crystal & symmetry & theory & work function φ [eV] \\
\hline
(021) GaGeHf surface & Cmcm & r2SCAN meta-GGA & 4.17 \\
(110) AlLiMgPt surface & F-43m & DFT (PBEsol) & 4.12 \\